Nd2MgRuO6 (P21/c) was studied in DFT (r2SCAN), where its effective mass of electrons equals 13.00 m₀.
C₁₄H₁₀F₆N₆ (C2/c, monoclinic) was studied in r²SCAN+rVV10, where its effective mass of electrons equals 5.70 m₀.
Within DFT (r2SCAN), Hf2Pt2InSb (I-42d) is found to have an effective mass of electrons of 0.82 m₀.
Within DFT (r2SCAN), Sb₃O₄F (Cc, monoclinic) is found to have an effective mass of electrons of 1.50 m₀.
Within DFT (r2SCAN), Ba3NdIrO6 (R-3c) is found to have an effective mass of electrons of 0.99 m₀.
Within DFT (r2SCAN), KLaCr₂O₈ (P2₁/c, monoclinic) is found to have an effective mass of electrons of 11.00 m₀.
SrScPO (Pmc2₁, orthorhombic) was studied in DFT (r2SCAN), where its effective mass of electrons equals 1.10 m₀.
Within r²SCAN+rVV10, C10H18Cl2O2 (P21) is found to have an effective mass of electrons of 3.70 m₀.
NaLaTc₂O₈ (I4̄, tetragonal) was studied in DFT (r2SCAN), where its effective mass of electrons equals 2.30 m₀.
BaSrInSbO₆ (F4̄3m, cubic) was studied in DFT (r2SCAN), where its effective mass of electrons equals 0.23 m₀.
Ba2CoO4 (Cmcm) was studied in r²SCAN+U, where its effective mass of electrons equals 8.40 m₀.
FrAgThS₃ (Cmcm, orthorhombic) was studied in r²SCAN+rVV10, where its effective mass of electrons equals 1.30 m₀.
Sr₂CeThN₄ (P2/m, monoclinic) was studied in DFT (r2SCAN), where its effective mass of electrons equals 6.00 m₀.
Within DFT (r2SCAN), RbMnAsO (Pmc2₁, orthorhombic) is found to have an effective mass of electrons of 0.55 m₀.
K₂ScIO₆ (R3̄m, rhombohedral) was studied in DFT (r2SCAN), where its effective mass of electrons equals 2.30 m₀.
Within r²SCAN+rVV10, C12H13N5O5 (P21) is found to have an effective mass of electrons of 2.10 m₀.